DFT results

When HfPtGd2O4 (space group P4/mmm) is calculated with DFT (PBE), the E_f is -2.8 eV per atom. We ran r2SCAN+U on LiCr2F6 (space group C2/c) and found that its E_f is -3.0 eV per atom. Measurements on MgF2 (P42/mnm) find a formation enthalpy of -263.8 kcal/mol (298 K). When magnesium fluoride (MgF2) (space group I4/m) is calculated with r2SCAN meta-GGA, the E_f is -3.8 eV per atom. We ran r2SCAN meta-GGA on Re2CeB6 (space group Immm) and found that its E_f is -0.5 eV per atom. We ran DFT (PBE) on CsNbP2O8 (space group C2/m) and found that its E_f is -2.4 eV per atom. We ran DFT (PBE) on HgBaO2 (space group R-3m) and found that its E_f is -1.7 eV per atom. When lutetium hydroxide (Lu(OH)3) (space group Pm) is calculated with r2SCAN+D4, the E_f is -2.1 eV per atom. When cobalt niobate (CoNb2O6) (space group C2/c) is calculated with r2SCAN+U, the E_f is -2.7 eV per atom.